DFT results

Hf6MoAl [I4/mmm, no. 139], (100) face, 9.0-Å-thick slab by DFT-HSE06 (remark: doubtful: it includes the strain energy of another functional's geometry) => E_surf 1.85 J/m²
Sr2SbBr [I4_1/amd, no. 141], (101) face, 5.8-Å-thick slab by DFT-PBEsol => E_surf 0.39 J/m²
Pd5Sn [C2/m, no. 12], (100) face, 16.5-Å-thick slab by DFT-HSE06 (remark: doubtful: it includes the strain energy of another functional's geometry) => E_surf 1.42 J/m²
ordered Mg0.5Hg0.5I [R-3m, no. 166], (11-20) face, 10.2-Å-thick slab by DFT-r2SCAN => E_surf 0.11 J/m²
ordered Mg0.8Zn0.2In [P-1, no. 2], (100) face, 10.1-Å-thick slab by PBEsol+D3(BJ) (remark: doubtful: it includes the strain energy of another functional's geometry) => E_surf 1.00 J/m²
MgYAl4 [Immm, no. 71], (100) face, 4.5-Å-thick slab by r²SCAN+rVV10 => E_surf 1.27 J/m²
wolframite-type gallium niobate, (001) face, 4.9-Å-thick slab by DFT-PBEsol => E_surf 1.15 J/m²
ordered In0.6Ga0.4P0.6Sb0.4 [Cm, no. 8], (010) face, 4.2-Å-thick slab by DFT-HSE06 => E_surf 0.42 J/m²
strontium zinc oxide [P3_121, no. 152], (10-10) face, 11.4-Å-thick slab by rigid-ion Morse (force field) => E_surf 1.11 J/m²
Bi3InTe6 [Cmc2_1, no. 36], (010) face, 7.6-Å-thick slab by PBEsol+D3(BJ) (remark: doubtful: it includes the strain energy of another functional's geometry) => E_surf 0.51 J/m²
TbAgTe2 [P-421m], (100) surface, 13.9 Å film by PET-OMat-S (machine-learned potential) (remark: not the ground state) => E_surf 0.35 J/m²
SrAuAs [P6_3/mmc, no. 194], (11-20) face, 6.7-Å-thick slab by TM (remark: doubtful: it includes the strain energy of another functional's geometry) => E_surf 0.95 J/m²
ScVB4 [P6/mmm, no. 191], (11-20) face, 4.5-Å-thick slab by DFT-r2SCAN => E_surf 3.43 J/m²
Hf5Fe4Cu [P4/mmm, no. 123], (101) face, 9.1-Å-thick slab by DFT (LDA) (remark: doubtful: it includes the strain energy of another functional's geometry) => E_surf 3.01 J/m²
Au4Si [I-42m, no. 121], (110) face, 12.0-Å-thick slab by DFT-PBEsol => E_surf 1.06 J/m²
AgCuAl2Se4 [I-42m], (100) surface, 5.6 Å film by DFT-r2SCAN => E_surf 0.92 J/m²